Computed values

compound; space group; system; method; remark; result
clean c-TaN(100) with a distorted structure; -; "F atom (bonded to C; one of 6 alike) of intact adsorbed hexafluoroacetylacetone (enol), adsorbed at a surface density of 0.65 × 10¹⁴ per cm²"; r2SCAN on r2SCAN+rVV10 geometries; "the thin slab distorts; the surface is metastable, as it has a lower form"; "Q_Bader of F (ground state) -0.67 e; Q_Bader of F (final state, incl. core-hole charge) 0.03 e; core-hole-induced increase in the adsorbate's Bader electron count (overestimates CT) 0.41; full span of initial-state F 1s XPS shifts within the set of like atoms (highest − lowest) 0.53 eV"
gas-phase reaction MgCl(OtBu) → MgCl + OtBu; -; -; a collision-limit estimate on PBE0-D3(BJ); not checked against measurements; "upper bound on log10(k∞/s⁻¹) at 200 °C -22.7; upper bound on log10(k∞/s⁻¹) at 300 °C -15.5; upper bound on log10(k∞/s⁻¹) at 400 °C -10.4"
Mn-substituted m-phase Hf0.5Zr0.5O2 (P21/c) with a Mn cation fraction of 6.25% and a compensating O-vacancy fraction of 3.12%; -; no applied stress, one SQS realization with cell contents Hf15Zr15Mn2O62; r2SCAN+rVV10; not checked against measurements; "Hill average of the bulk modulus, K_H 186 GPa; shear modulus G (VRH) 91 GPa"
cassiterite (tin dioxide); -; vacancy–Al complex (V(O)–Al(Sn)), charge +2, spin 1/2, about Cs symmetry, nucleus: Sn with 6 O at 2.02 to 2.24 Å, 2.24 Å from the atom with the most spin; r2SCAN on HSE06 geometries; the isotropic part lacks core polarization; "isotropic ¹¹⁹Sn hyperfine coupling constant A_iso 109 MHz; axial hyperfine parameter b(¹¹⁹Sn) in A∥ = a + 2b 5.74 MHz"
amorphous LaAlO3; -; reaction La-O + NH3 → La-NH2 + H-O of one molecule with one La-O bond, at one 2.28 Å bond picked for a low transition state, with the attacked La bonded to 6 O, and the leaving O to 3 La at angles of 103° and 114° to the bond, at the transition state; r2SCAN+rVV10; "a learned potential made the glass; other bonds change too; the attacked bond doesn't fully break"; "attacked-La Bader charge 2.13 e; QTAIM charge of the leaving O atom -1.36 e; Bader charge of the molecule-derived N -1.55 e; net atomic charge of the transferred H from Bader analysis 0.55 e"
first transition state in the aqueous cleavage of the Si-C bond of Si(OSiH3)2(OH)-CH3 (a cluster model of a low-k organosilicate) by HF; -; "3 further explicit waters, etchant at 1 mol/L, associative path; at this point: Si-F forms and 2 H transfers"; ωB97M-V/SMD//B3LYP-D4; -; "Wiberg bond index (WBI) for the Si-C bond to the departing group 0.79; IAO-derived charge of the silicon center 1.79 e; IAO atomic charge on the departing C atom -0.92 e; WBI(Si–F, forming) 0.30"
gas-phase dissociative electron attachment e⁻ + Hacac → CH3C(O)CHC(CH2)OH⁻ + H; -; parent molecule: acetylacetone (enol); PBE0-D3(BJ)//ωB97X-D3(BJ); not checked against measurements; thermochemical reaction threshold ΔE(0 K) 1.77 eV
the aqueous cleavage of the Si-O bond of Si(OSiH3)(OH)2-OSiH3 (a cluster model of SiO2) by HF; -; no further explicit waters, etchant at 1 mol/L, associative path; ωB97M-V/SMD//B3LYP-D4; this method missed its lab check; "reactant-complex free energy at 25 °C, referenced to the free reactants 10.4 kJ/mol; G_rel of the Si–F bond-forming, H-transfer transition state TS1 (25 °C, zero at separated reactants) 98.6 kJ/mol; ΔG(INT) vs. separated reactants (adduct, 25 °C) 8.7 kJ/mol; G(TS2) − G(separated reactants) for Si–O bond breaking with H transfer at 25 °C 97.1 kJ/mol; Gibbs free energy of the product complex relative to the separated reactants at 25 °C -3.3 kJ/mol"
single Cr atom on free-standing monolayer 1H-WS2 with a V_WS3 vacancy complex (one W and three neighbouring S, cut from the upper face); -; -; r2SCAN+rVV10; "not checked against measurements; leaving the opening costs more"; "penetration barrier from above, relative to the landing site 0.18 eV; E_a for penetration of the sheet from below, from the landing site 0.06 eV"
AlN(0001) with three NH2 and one NH3 per four surface Al atoms; -; Mo(C6H6)2 adsorbed, 1.00 nm² supercell; transition-state theory on r2SCAN+rVV10; "not checked against measurements; a structure isn't fully relaxed; the polar slab has an unscreened field"; "Arrhenius desorption activation energy of the intact molecule at 250 °C 0.51 eV; log10 of the attempt frequency for molecular desorption in s⁻¹ at 250 °C 16.1; base-10 logarithm of the rate constant for desorption of the intact molecule in s⁻¹ at 150 °C 10.0; base-10 logarithm of the rate constant for desorption of the intact molecule in s⁻¹ at 250 °C 11.2; base-10 logarithm of the rate constant for desorption of the intact molecule in s⁻¹ at 350 °C 12.0; base-10 logarithm of the rate constant for desorption of the intact molecule in s⁻¹ at 450 °C 12.5"
dissociative electron ionisation of an isolated CoCl2(OH) molecule into CoCl(OH)⁺, atomic chlorine and 2 outgoing electrons; -; -; ωB97M-V//ωB97X-D3(BJ); not checked against measurements; thermochemical reaction threshold ΔE(0 K) 12.01 eV
NbBr2* + H* → NbBr* + HBr* on Si-terminated NbSi2(10-12); -; -; harmonic transition-state theory on r2SCAN+rVV10//rev-vdW-DF2; "the same calculation in rev-vdW-DF2 missed its lab check on barriers; the surface itself rearranges"; "log10 of the forward rate coefficient in s⁻¹ per surface site at 200 °C, for unit coverages of the reactants -5.4; log10 of the forward rate coefficient in s⁻¹ per surface site at 300 °C, for unit coverages of the reactants -1.9; log10 of the forward rate coefficient in s⁻¹ per surface site at 400 °C, for unit coverages of the reactants 0.5"
free pair of neutral argon and palladium atoms; -; spin treatment: unrestricted, state: lowest found; scalar-relativistic r2SCAN; -; "⟨S**2⟩ at r = 0.25 Å 2.01; ⟨S**2⟩ at r = 0.3 Å 2.01; ⟨S**2⟩ at r = 0.35 Å 2.15; ⟨S**2⟩ at r = 0.4 Å 0.00; ⟨S**2⟩ at r = 0.45 Å 0.00; ⟨S**2⟩ at r = 0.5 Å 0.00"
zinc selenide (ZnSe); F-43m; (111) coherent twin boundary, rotational twin, under 2% in-plane biaxial compression; HSE06 on r2SCAN geometries; -; −eΔφ across the fault, going toward the cation face (φ = electrostatic potential) 0.002 eV
B-tantala; -; Ta-site Sn (Sn(Ta)); DFT-r2SCAN; -; "d_min(Sn–O), q = 0 2.00 Å; Δr(Sn) from the lattice site, q = 0 0.16 Å"
InGaZnO4 in the amorphous phase; -; "O atom (neighbours Ga at 1.80 Å (which has 4 O), Zn at 1.86 Å (4 O), Zn at 1.94 Å (4 O); 2.52 Å from the defect) at an O vacancy (charge +2; the missing O was bonded to 1 In, 1 Ga and 1 Zn; nearest metals In at 1.7 Å, Zn at 2.1 Å, Zn at 3.0 Å, Ga at 3.1 Å and Ga at 3.4 Å)"; r2SCAN ΔSCF; "not checked against measurements; a learned potential made the glass; includes a lasting rearrangement of the glass; without the cell's charged background, about 0.2 eV higher per unit of positive charge"; O 1s chemical shift in binding energy, referenced to the average of all O sites in the defect-free film -0.04 eV
SiIOC(CH3)(CHC(CH3)(O)) adsorbed on Co/Si-terminated CoSi2(110); -; -; rev-vdW-DF2; this method missed its lab check; formation energy referenced to gas-phase CH4, H2O, SiH4, HI and H2 1.97 eV
atomic F adsorbed on bare anatase TiO2(001); -; adsorbate surface density 0.78 × 10¹⁸ m⁻²; r2SCAN+rVV10; "the real surface's reconstruction is left out; a bond of the surface opens"; "surface preparation energy (distortion to the adsorption geometry) 2.06 eV; interaction energy between the deformed adsorbate and the deformed surface -5.18 eV; E_c^nl contribution to E_ads -0.02 eV; ΔZPE of adsorption 0.06 eV; highest harmonic ν̃ of the adsorbate 701 cm^-1"
molecular N2 at an interstitial site in a-Ga-Zn-O (Ga:Zn atomic ratio 1:5); -; Fermi level at the CBM, referenced to gas-phase N2; HISS; "a learned potential made the glass; not checked against measurements; without dispersion"; std. dev. of E_form over sites bordering voids at charge 0 0.42 eV
gas-phase ligand exchange CoCp(CO)2 + AlH3 → CoH(CO)2 + AlH2Cp; -; -; ωB97M-V//ωB97X-D3(BJ); not checked against measurements; "enthalpy of reaction at 298 K 111.9 kJ/mol; Gibbs free energy of reaction at 100 °C and 1 bar 87.5 kJ/mol; Gibbs free energy of reaction at 200 °C and 1 bar 80.6 kJ/mol; Gibbs free energy of reaction at 300 °C and 1 bar 73.5 kJ/mol; Gibbs free energy of reaction at 400 °C and 1 bar 66.3 kJ/mol"
phosphosilicate glass with one P to eight Si (modelled as Si32P4O74); -; one triplet O2 molecule, at one cell's lowest site, centred 2.97 Å from the nearest atom of the undisturbed glass, closest contact O to O 2.89 Å; r2SCAN+rVV10; "not checked against measurements; the glass is a bond-switching model; the search can miss sites where the gas takes an electron or reacts"; "insertion energy (from the gas phase, negative when bound) -0.28 eV; ZPE correction to the solution energy 0.02 eV"
2×1-reconstructed Si(100) slab with both atoms of every dimer singly H-terminated; -; "Si atom (in C3H7Cl2Si; bonded to C and 2 Cl, and to Si of the surface) of the adsorbed product of the step Si-H* + Si(nPr)Cl3 → Si-Si(nPr)Cl2* + HCl, adsorbed at a surface density of 0.85 × 10¹⁴ per cm²"; PBEsol ΔSCF on r2SCAN+rVV10 geometries; "its lab check passed, but had no case like this; the product may have lower forms"; "Si 2p3/2 BE (vs. E_vac of the adsorbate-free surface, one-point calibration to experiment) 106.10 eV; Si 2p3/2 core-level shift with respect to the substrate line 2.11 eV"
a-InGaZnO (In:Ga:Zn = 4:2:3); -; "In atom (neighbours O at 2.05, 2.12, 2.15, 2.17 and 2.25 Å; nearest metal Zn at 3.12 Å), melt-quench model no. 6, without defects"; LAK ΔSCF on r2SCAN geometries; "not checked against measurements; a learned potential made the glass"; In 3d chemical shift in binding energy, referenced to the average of all In sites in the defect-free film 0.14 eV
HBr adsorbed on a bare TiSi2 (C54) (001) slab; -; coverage 0.64 per nm², reacted: split into Br (on Ti) and H (on Si and Ti), 1 Br-H bond opened; r2SCAN+rVV10; "not checked against measurements; the thin slab distorts; the surface is metastable, as it has a lower form; other products may be lower"; E_ads for reactive adsorption from the gas phase (negative if exothermic) -2.46 eV
near-interfacial V_O in an amorphous Al2O3/InGa3Zn2O8 bilayer, both layers amorphous; -; d = 4.0 Å from interface 1 into a-InGa3Zn2O8, first shell 2 Ga / 1 In, E_F = E_V (a-InGa3Zn2O8), μ ref. O2 molecule; HISS; "one site in one model; not checked against measurements"; "formation energy (q = +1) 1.49 eV; formation energy (q = 0) 4.17 eV"
Al-substituted m-phase Hf0.5Zr0.5O2 (P21/c) with an Al cation fraction of 6.25% and a compensating O-vacancy fraction of 1.56%; -; film constrained in plane to the (001) net of the polar phase, biaxially strained by +3%, own lowest-energy orientation, alloy modeled by one Hf15Zr15Al2O63 SQS; r2SCAN+rVV10; not checked against measurements; "minimum pseudocubic lattice parameter 5.084 Å; intermediate pseudocubic lattice parameter 5.169 Å; pseudocubic long-axis length 5.397 Å"
YRuSi; Pnma; DFT-r2SCAN optimised structure, b_0 < a_0 < c_0; HSE06 + Boltzmann transport with a constant mean free path; not checked against measurements; "[ρ(B) − ρ(0)]/ρ(0) (orbital, B ⊥ J, mean of three axes, Bλ = 100 T nm) 1.3 %; [ρ(B) − ρ(0)]/ρ(0) (orbital, B ⊥ J, mean of three axes, Bλ = 1000 T nm) 41 %; longitudinal orbital magnetoresistance Δρ/ρ at Bℓ = 100 T nm, averaged over three axes 0.47 %; longitudinal orbital magnetoresistance Δρ/ρ at Bℓ = 1000 T nm, averaged over three axes 11 %"
SiH3Cl(a) → SiH3(a) + Cl(a) on the Si-terminated (110) face of Mo3Si; -; -; rev-vdW-DF2; -; "d_TS(Si-Cl), breaking bond 2.63 Å; transition-state imaginary-mode wavenumber with immobile slab atoms, sign dropped 83 cm^-1; transition-state net Bader charge of the adsorbate -0.76 e; ΔE_ZPE‡ for the forward reaction -0.03 eV"
monoclinic HfO2; P21/c; La on Hf's site next to interstitial H, charge +1, spin 1/2, about C1 symmetry, nucleus: La with 7 O at 2.28 to 2.45 Å and 1 H at 2.85 Å, part of the defect, 2.34 Å from the atom with the most spin; DFT-HSE06; the isotropic part lacks core polarization; "isotropic part of the ¹³⁹La hyperfine tensor 125 MHz; lanthanum-139 axial hyperfine parameter b (with A∥ = a + 2b) 40.2 MHz"
Ru(EtCp)2 adsorbed on Al-terminated RuAl(100) precovered with 4.3 C2H5 per nm²; -; 1.61 nm² cell; rev-vdW-DF2; -; "longest intra-adsorbate C-C bond length 1.53 Å; maximum Ru–C bond distance in the adsorbate 2.21 Å"
individual molybdenum atom adsorbed on the (111) surface of iridium under an equibiaxial compressive strain of 1.5%; -; -; DFT-PBEsol; not checked against measurements; ΔE_hop, easy direction 0.536 eV
monoclinic HfO2 (P21/c) in which aluminum takes 12.5% of the metal sites by successively filling neighboring metal planes normal to the polar phase's c axis and is compensated by vacancies at 3.12% of the oxygen positions; -; Hf28Al4O62 supercell, zero stress; DFT-r2SCAN; not checked against measurements; total energy relative to the ferroelectric orthorhombic phase (Pca21) -41.0 meV per formula unit